Task: estimate the r2SCAN-D4//ωB97X-D3(BJ) result for the gas-phase dissociative electron attachment e⁻ + CH2F → CH2 + F⁻ (remark: not checked against measurements).
Answer: thermochemical threshold at 0 K 1.80 eV

Q: What does HISS give for near-interfacial V_O defect with one F atom added, a-SiO₂ on a-InGaZnO₄ (within non-crystalline InGaZnO₄, 0.8 Å from interface no. 1) (remark: one site in one model; not checked against measurements)?
A: The energy released on binding a free F atom, with the defect in charge state +1 both before and after is 7.01 eV.

Task: estimate the PBEsol + Boltzmann transport with a constant mean free path result for rock salt YSe (after r2SCAN structural relaxation) (remark: not checked against measurements; the lattice has imaginary phonons at 295 K in one or more functionals).
Answer: three-axis average of the transverse orbital MR at a field-mean free path product of 100 T nm 0.73 %, three-axis average of the transverse orbital MR at a field-mean free path product of 1000 T nm 13 %, longitudinal orbital MR (three-axis average, field × mean free path = 100 T nm) 0.36 % and longitudinal orbital MR (three-axis average, field × mean free path = 1000 T nm) 3.1 %

Q: What does rev-vdW-DF2 give for the band of the antisymmetric Si-H stretch of SiH2 bonded to C and Si (one mode per cell) at the reacting site after the step SiH3CH3(g) → SiH2CH3* + H* (at an adatom and the nearest rest atom (bare Si and bare Si)) on clean Si(111)-2×2 with adatoms (1.5 nm² cell) (remark: not checked against measurements; the product may have lower forms)?
A: The infrared intensity per cell for polarization perpendicular to the surface is 0.2 km/mol.